Calculated properties

clean Mo(110), C atom (in C2H5S; bonded to 2 H, C and S) of the adsorbed product of the step EtSH → SEt* + H* (EtSH dissociates at a bond to H), at a coverage of 0.89/nm²; r2SCAN ΔSCF on r2SCAN+rVV10 geometries (remark: not checked against measurements; the product may have lower forms); core-level C 1s binding-energy shift (relative to C bonded to 2 H, C and S in gaseous EtSH, after adding the adsorbate-free surface's work function): -1.95 eV; initial-state part of the C 1s shift (relative to C bonded to 2 H, C and S in gaseous EtSH, after adding the adsorbate-free surface's work function): 1.03 eV; final-state (screening) part of the C 1s shift (relative to C bonded to 2 H, C and S in gaseous EtSH, after adding the adsorbate-free surface's work function): -2.98 eV
bare TiN(100), inhibitor layer of acetic acid (bound by AcOH → C2H3O2* + ½ H2), 1.78 nm² cell; optB88-vdW//r2SCAN+rVV10 (remark: r2SCAN+rVV10 missed its lab check on layers' densities and losses); reaction energy per newly adsorbed molecule as the surface density rises from 3.9 to 4.5 molecules/nm²: -2.48 eV; reaction energy per newly adsorbed molecule as the surface density rises from 4.5 to 5 molecules/nm²: -2.50 eV; reaction energy per newly adsorbed molecule as the surface density rises from 5 to 5.6 molecules/nm²: -2.49 eV; reaction energy per newly adsorbed molecule as the surface density rises from 5.6 to 6.2 molecules/nm²: 0.41 eV
aluminum-doped wurtzite ZnO (8.33% of the cation sites) with 4.17% compensating cation vacancies, zero pressure, one Zn42Al4O48 SQS; r2SCAN+rVV10 (remark: this method missed its lab check); ordinary component of the high-frequency dielectric tensor, E ⊥ c: 4.04; ion-clamped dielectric constant parallel to c: 4.11
the gas-phase reaction SiH3(OtBu) → SiH3(OH) + Me2C=CH2; transition-state theory on r2SCAN-D4//PBE0-D3(BJ) (remark: not checked against measurements); log10 k_uni (s⁻¹) in the high-pressure limit at 200 °C: -9.3; log10 k_uni (s⁻¹) in the high-pressure limit at 300 °C: -5.3; log10 k_uni (s⁻¹) in the high-pressure limit at 400 °C: -2.5
Pt(111) with 0.9×10¹⁴ cm⁻² F adsorbed on the terrace, etch step *PtF2 + *F → PtF3(g) (the Pt is an adatom, and takes F from the terrace), surface area of 1.07 nm² per cell; transition-state theory on rev-vdW-DF2//r2SCAN+rVV10 (remark: not checked against measurements; its electronic state is in doubt; the products lie above the transition state); log10(k/s⁻¹) for barrier crossing at 25 °C: 2.5; log10(k/s⁻¹) for barrier crossing at 250 °C: 6.9; log10(k/s⁻¹) for barrier crossing at 600 °C: 9.2
gallium(III) antimonide, Hf_{Ga}; r2SCAN+rVV10 (remark: the spin is unsure); unpaired electron count at charge +1: 0.0; unpaired electron count at charge 0: 1; unpaired electron count at charge -1: 2; m_loc(Hf), q = 0, PAW-sphere projection: 0.40 μ_B; m_loc(Hf), q = -1, PAW-sphere projection: 0.67 μ_B
Cu2O(100) with 5.6 bridging OH/nm² (model of native copper oxide), reaction C6H11O* + H2 → C6H12O + H* at a full inhibitor layer of 3-hexyne (bound by hexyne + H* → C6H11*; 2.8 per nm²), A = 1.43 nm² per cell; r2SCAN+rVV10 (remark: this method missed its lab check on layers' densities and losses; an unconfirmed saddle); energy barrier with respect to the adsorbed state: 1.01 eV; ΔETS (vs. separated reactants): 0.96 eV
elementary step CNH* + * → CN* + H* on Ru(10-15); rev-vdW-DF2 (remark: this method missed its lab check); forward activation barrier from the adsorbed reactant: 1.12 eV
the first transition state in the aqueous cleavage of the Sn-O bond of Sn(CH3)(OH)2-OSn(OH)2CH3 (a cluster model of a tin-oxo resist) by F⁻, 3 further explicit waters, etchant at 1 mol/L, a path on which the metal first binds the new group; at this point: Sn-F forms; B3LYP-D4/C-PCM; internuclear distance of the scissile Sn–O bond to the leaving group: 2.051 Å; magnitude of the imaginary wavenumber: 68 cm⁻¹; incipient Sn–F bond length: 2.895 Å; entering group–reaction centre–leaving group angle: 60 deg
polar Pca2₁ Hf0.5Zr0.5O2 containing Ca on 3.12% of cation sites together with compensating O-site vacancies on 1.56% of O sites, (001)-oriented film at -3% biaxial strain, single Zr16Hf15CaO63 special quasirandom structure, lowest unconstrained polarization-switching path found for 32 formula units; LDA (remark: not checked against measurements; the path passes a structure below both polar states); polarization switching barrier: 28.3 meV per formula unit
elemental silicon, Sc_{i}, charge 0, spin 3/2, about Td symmetry, nucleus: Si with 4 Si at 2.32 to 2.45 Å and 1 Sc at 2.51 Å, 2.51 Å from the atom with the most spin, mean of 4 alike; DD-PBE0 on HSE06 geometries (remark: the ground state is unsure; sensitive to the k-mesh; the isotropic part lacks core polarization); ²⁹Si isotropic hyperfine coupling constant: -19.5 MHz; b(²⁹Si) (A∥ = a + 2b): -0.95 MHz
unimolecular decomposition RuO2F2⁻ → O + RuOF2⁻ in vacuum; ωB97M-V//ωB97X-D3(BJ) (remark: not checked against measurements; unsure, as CCSD(T) disagrees); dissociation energy D_0: 4.14 eV
Ga2O3 with an amorphous structure, Ga atom (bonded to 4 O; 3.28 Å from the defect) at an O vacancy holding one H (charge -1; as H on metal; the missing O was bonded to 3 Ga; nearest metals Ga at 1.1 Å, Ga at 1.6 Å, Ga at 2.5 Å, Ga at 3.1 Å and Ga at 3.4 Å); r²SCAN (remark: such values missed their lab check; a learned potential made the glass; metals trap two of the electrons, and in HSE06 such forms are almost never as stable as charge +1); NQCC C_Q for Ga-71: 23.2 MHz; quadrupolar asymmetry parameter ηQ: 0.20
polar orthorhombic (Pca2_1) ZrO2, Si on 3.12% of cation sites, uncompensated O vacancies on 1.56% of O sites, fully relaxed (zero stress), one Zr31SiO63 SQS realization, single ferroelectric domain, Voigt axes 1 ∥ long lattice vector and 3 ∥ P counted from fluorite; r²SCAN (remark: not checked against measurements); d33: -2.9 pm/V; d31: -3.6 pm/V; d32: -2.2 pm/V; d15: -4.4 pm/V; d24: 14.0 pm/V; d33,f with in-plane substrate clamping, along c: -4.51 pm/V
the aqueous equilibrium [AsO2(OH)2]⁻ + C4H6O6 ⇌ [As(C4H3O6)(OH)3]⁻ + H2O, ligand, in any protonation state: L-tartrate; ωB97M-V/C-PCM//B3LYP-D4 with no outer waters (remark: not checked against measurements, and ωB97M-V/SMD's mean absolute error on binding constants is 8.1 log units); log K at 25 °C: 8.8
gaseous [MgBr2]2, name: magnesium dibromide dimer; ωB97M-V//ωB97X-D3(BJ); energy change of the cation on relaxation from the neutral geometry: -0.89 eV; anion energy change on relaxation from the neutral geometry (with rearrangement): -1.11 eV
amorphous InGaZnO4 (cooled at 270 K/ps), O atom (bonded to 4 In at 2.07 to 2.41 Å), defect-free, quenched sample 7; r²SCAN (remark: such values missed their lab check; a learned potential made the glass); ¹⁷O quadrupole coupling constant (C_Q): -3.07 MHz; quadrupolar asymmetry parameter ηQ: 0.37
the gas-phase ligand exchange SiCl(CH3)3 + SiH3N(CH3)2 → Si(CH3)3(N(CH3)2) + SiH3Cl; PBE0-D3(BJ)//ωB97X-D3(BJ) (remark: not checked against measurements); ΔH_rxn at 298 K: 17.0 kJ mol⁻¹
IrF adsorbed on Ir(111); rev-vdW-DF2; q_ads (Bader): -0.13 e; ΔΦ (after minus before adsorption) at one adsorbate per 1.03 nm²: 0.28 eV; largest harmonic frequency of the adsorbed species: 618 cm⁻¹
clean (100) surface of germanium with p(2×2) ordering of buckled dimers; PBEsol ΔSCF on r2SCAN+rVV10 geometries (remark: a 3p hole stands in for the 3d one); Ge 3d5/2 binding energy (interior line, about 4 Å deep, referenced to the vacuum level, calibrated to one measured line): 33.82 eV
hexagonal CuBaSb [P6_3/mmc, #194], structure optimized with r2SCAN; r2SCAN + SOC (remark: without dispersion, so weakly bound layers or chains may lie too far apart; its Fermi surface is small, so slight doping could change this greatly; it has a gap, or nearly one, in some functional, so may be no metal); Fermi velocity averaged over the Fermi surface: 3.43 ×10⁵ m/s
OH-terminated amorphous SiO2 (4.1 OH nm⁻²), Si atom (in C6H16NSi; bonded to N and 2 C, and to O of the surface) of the adsorbed product of the step O-H* + SiMe3(NEt2) → O-SiMe2(NEt2)* + CH4, at a coverage of 0.69/nm²; r2SCAN+rVV10 (remark: one small patch, and a learned potential made the glass; the surface is metastable, as it has a lower form; the product may have lower forms); internuclear distance of the silicon-nitrogen bond: 1.76 Å; shortest Si-C bond distance: 1.85 Å; maximum Si–C bond length: 1.86 Å; distance from adsorbate Si to the bonded surface O atom: 1.64 Å; height h above the top non-H atom of the adsorbate-free slab: 0.9 Å
dissociative ionization channel Mg(allyl)(g) + e⁻ → Mg⁺(g) + allyl(g) + 2 e⁻; B2GP-PLYP-D3(BJ)//ωB97X-D3(BJ) (remark: not checked against measurements); 0 K thermochemical limit for the reaction: 8.13 eV
Ge-doped Si (Fd-3m, 3.12 at.% substitutional Ge, 1.5×10²¹ cm⁻³), periodic dopants in the neutral charge state, lattice vectors of the r2SCAN-relaxed undoped host; r²SCAN; average linear lattice strain if the cell were allowed to relax: 0.118 %; dopant lattice expansion coefficient β = (Δa/a)/N: 0.76 Å3
clean W(110), reaction Hf(NMe2)4 → Hf(NMe2)3* + NMe2* (Hf(NMe2)4 = tetrakis(dimethylamido)hafnium) at a full inhibitor layer of HCOOH (bound by HCOOH → CHO2* + ½ H2; 7.4 per nm²), less one molecule per cell,, in-plane cell area 1.48 nm², pressure of the gas 10 Pa; transition-state theory on r2SCAN+rVV10 (remark: not checked against measurements; the inhibitors move aside, over an unknown barrier; with estimated vibrations); log10(A / s⁻¹) for the reaction from the adsorbed state at 250 °C: 8.2; log10 of the first-order rate constant for reaction of the adsorbed species, in s⁻¹, at 250 °C: -6.9
amorphous In-Zn-O with In:Zn = 1:1, In atom (bonded to 5 O at 2.03 to 2.40 Å), undefected host, quenched structure no. 2; HSE06 on r2SCAN geometries (remark: such values missed their lab check, which had only other elements; a learned potential made the glass); indium-115 quadrupolar coupling C_Q: 243 MHz
dipolar dissociation (DD) channel e⁻ + HfCl2Br → Br⁻ + [HfCl2]⁺ + e⁻ (gas phase); B2GP-PLYP-D3(BJ)//ωB97X-D3(BJ) (remark: not checked against measurements); 0 K thermochemical limit for the reaction: 8.79 eV
sublimation Ga2(C4H7O3)2(Me)4(s) → Ga2(C4H7O3)2(Me)4(g) (C4H7O3 has SMILES COC(=O)C(C)[O-]), molecular solid, P21/c, 2 f.u. per primitive cell; rev-vdW-DF2 (remark: this method missed its lab check on differences between like compounds); change in zero-point vibrational energy (ZPVE) upon sublimation: -7.8 kJ mol⁻¹
gaseous AlMe2(CH2Ph), name: (benzyl)dimethylaluminium; ωB97X-D3(BJ); Hirshfeld partial charge on aluminum: 0.55 e; sum of Hirshfeld atomic charges within each CH3 ligand: -0.19 e; Hirshfeld charge on the benzyl ligand: -0.17 e
amorphous mixed oxide of indium, gallium and zinc in the atomic proportions 1:1:2, H atom (neighbours Zn at 1.67 Å (which has 3 O), Zn at 1.68 Å (4 O); nearest O at 2.91 and 2.95 Å) at an O vacancy holding one H (charge 0; as H on metal; the missing O was bonded to 1 In and 2 Zn; nearest metals Zn at 1.8 Å, Zn at 2.2 Å, Zn at 2.8 Å, In at 3.0 Å and Zn at 3.3 Å); HSE06 on r2SCAN geometries (remark: not checked against measurements; a learned potential made the glass; it may ionize in a larger cell; this form is never the stable one in HSE06); ¹H isotropic hyperfine coupling constant: 24.6 MHz; smallest-magnitude principal value of the ¹H hyperfine tensor: 22.1 MHz; intermediate-magnitude principal value of the ¹H hyperfine tensor: 22.4 MHz; largest-magnitude principal value of the ¹H hyperfine tensor: 29.1 MHz
gaseous MoI4; r2SCAN-D4//PBE0-D3(BJ); E(BS singlet) − E(triplet): 37.2 kJ mol⁻¹
Ti vacancy in a stack of monoclinic ZrO2(010) between TiN(001) electrodes with 5.5 more O per nm², within the electrode, d = 4.3 Å from interface 1, site with 6 N bonds, 9.2×10¹³ cm^-2; r²SCAN (remark: one site in one model; only its sign was checked against measurements); change in n-type Schottky barrier height, ΔSBH_n (positive with rising EWF): 0.02 eV